Computed values

the aqueous cleavage of the Si-O bond of Si(OH)2-O in the ring Si(OH)2O(SiH2O)2 (a cluster model of strained SiO2) by acid hydrolysis with H3O⁺, 3 further explicit waters, etchant at 1 mol/L, associative path by PBE0-D3(BJ)/SMD//B3LYP-D4 (remark: this method missed its lab check; the change with temperature is unreliable; probably too high, as the hydronium must stay beside the bond) -> lg(k/s⁻¹) per bond from Eyring theory at 80 °C and c(etchant) = 1 mol/L -2.8, lg(k/s⁻¹) per bond from Eyring theory at 160 °C and c(etchant) = 1 mol/L -1.7
Ge–Si bond cleavage in Ge(SiH3)(OH)2-SiH3 (a cluster model of SiGe) by HF2⁻ in aqueous solution, 3 further explicit waters, etchant at 1 mol/L, associative path by r²SCAN-D4/SMD//B3LYP-D4 (remark: this method missed its lab check; the change with temperature is unreliable; ωB97M-V's barriers for Ge and SiGe are far above those from measured etch rates) -> lg(k/s⁻¹) per bond from Eyring theory at 80 °C and c(etchant) = 1 mol/L -7.2
Si–O bond cleavage in Si(OH)2F-OSi(OH)3 (SiO2 cluster model) by acetic acid in aqueous solution, 3 further explicit waters, etchant at 1 mol/L, associative path by LC-ωPBE-D3(BJ)/SMD//B3LYP-D4 (remark: this method missed its lab check; the change with temperature is unreliable) -> lg(k/s⁻¹) per bond from Eyring theory at 80 °C and c(etchant) = 1 mol/L -0.3
the aqueous cleavage of the Si-O bond of Si(OSiH3)3-OH (a cluster model of SiO2) by HO2⁻ (keeping its O-O bond), 3 further explicit waters, etchant at 1 mol/L, associative path by LC-ωPBE-D3(BJ)/SMD//B3LYP-D4 (remark: this method missed its lab check; the change with temperature is unreliable) -> lg(k/s⁻¹) per bond from Eyring theory at 80 °C and c(etchant) = 1 mol/L 1.3
the aqueous cleavage of the Si-O bond of Si(OH)2F-OSiH3 (a cluster model of SiO2) by F⁻, 3 further explicit waters, etchant at 1 mol/L, associative path by PBE0-D3(BJ)/SMD//B3LYP-D4 (remark: this method missed its lab check; the change with temperature is unreliable) -> lg(k/s⁻¹) per bond from Eyring theory at 80 °C and c(etchant) = 1 mol/L 2.4
the aqueous oxidation of the Ge-H bond of GeF3-H by H2O2, 3 further explicit waters, etchant at 1 mol/L, multistep oxidation by r²SCAN-D4/SMD//B3LYP-D4 (remark: this method missed its lab check; the change with temperature is unreliable; ωB97M-V's barriers for Ge and SiGe are far above those from measured etch rates) -> lg(k/s⁻¹) per bond from Eyring theory at 80 °C and c(etchant) = 1 mol/L 2.8
the aqueous cleavage of the Si-H bond of Si(SiH3)3-H (a cluster model of silicon) by HF, 3 further explicit waters, etchant at 1 mol/L, direct path with no adduct by ωB97M-V/C-PCM//B3LYP-D4 (remark: this method missed its lab check; the change with temperature is unreliable) -> lg(k/s⁻¹) per bond from Eyring theory at 80 °C and c(etchant) = 1 mol/L -5.9
aqueous Si–N bond cleavage in Si(NHSiH3)F2-NHSiH3 (Si3N4 cluster model) by H2O with the assistance of H3PO4, 3 further explicit waters, etchant at 1 mol/L, associative path by r²SCAN-D4/SMD//B3LYP-D4 (remark: this method missed its lab check; the change with temperature is unreliable; ωB97M-V's Si-N barriers are far below those from measured etch rates) -> lg(k/s⁻¹) per bond from Eyring theory at 80 °C and c(etchant) = 1 mol/L 4.0, lg(k/s⁻¹) per bond from Eyring theory at 160 °C and c(etchant) = 1 mol/L 5.7